First-principles data

Within OFR2, Al₅AsInSb₅ (P3m1, No. 156) is found to have an E_f of -0.24 eV/atom.

C₁₂H₆N₂O₂S₂ (P2₁/c, No. 14) was studied in HSE06+D3(BJ) (remark: doubtful), where its hole effective mass (harmonic mean over directions) equals 8.886 m₀.

Within SevenNet-l3i5 (machine-learned potential), CrCuI₆Rb₂ (P3̄m1, No. 164) (remark: without LO-TO splitting) is found to have a highest optical phonon frequency at Γ of 178 cm⁻¹.

AlNi₆Ti₅ (Immm, No. 71) was studied in r²SCAN, where its V/N equals 13.1 Å^3/atom.

Within SG4, Ca₃Hf₄Sb₈Sr (R3̄m, No. 166) (at 2 GPa) is found to have a N(E) within ~0.4 eV of E_F of 0.259 states/eV per atom.

CaFeGe₂Rh (I4̄m2, No. 119) was studied in r²SCAN (remark: doubtful), where its V/N equals 17.6 Å^3/atom.

Within r²SCAN, CoPt (R-3m) (at 10 GPa) is found to have a length of lattice vector a of 2.654 Å, a lattice parameter c of 12.69 Å, a D_calc of 16.35 g/cm³, an average nearest-neighbor distance of 2.611 Å and an average distance from the Pt site to its 12 nearest neighbors of 2.633 Å. Experiment gives CoPt (P4/mmm) at ambient pressure a density of 15.5 g/cm³ (equiatomic permanent-magnet alloy).

CGaV₃ (Pm3̄m, No. 221) (on the lattice of Ti3GaC) was studied in r²SCAN, where its calculated electronic band gap equals 0.00 eV.

Within EV93, CH₇N₇O₄ (Pc, No. 7) (at 2 GPa) (remark: doubtful) is found to have an average electron effective mass of 5.07 m₀.

Within GGA-PBEsol, RbBrF (I4/mmm) (on the lattice of RbClF) is found to have an average electron effective mass of 1.02 m₀.

BaS (P63/mmc) (+4.5% shear strain between [0001] and [11-20]) was studied in SCAN0, where its calculated electronic band gap equals 3.71 eV. As measured, unstrained BaS (rock salt, Fm-3m) has a band gap of 3.8 eV (indirect).

AgCu₂Rh (Pmm2, No. 25) was studied in r²SCAN, where its N(E) within ~0.2 eV of E_F equals 0.671 states/eV per atom.